Calculated properties

compound & system & functional & remark & g(EF) for cation layer 1 [per eV per cation] & g(EF) for cation layer 2 [per eV per cation] & g(EF) for cation layer 3 [per eV per cation] & g(EF) for cation layer 4 [per eV per cation] & g(EF) for cation layer 5 [per eV per cation] & g(EF) for cation layer 6 [per eV per cation] \\
\hline
a shorted capacitor of polar (Pca21) HfO2 (111) between Ru(0001) electrodes & 6 cation planes thick, hcp Ru strained to fit the film, abrupt single-domain model, polarization counted from cubic fluorite, polarized from bottom to top, with one O vacancy just under cation plane 3 from the bottom (by its place in the cubic fluorite), on a site that is threefold in the bulk, one per 45 Å², neutral cell, planes counted from the interface that the polarization points away from & r²SCAN+rVV10 & not checked against measurements & 0.13 & 0.26 & 0.32 & 0.027 & 0.0078 & 0.14 \\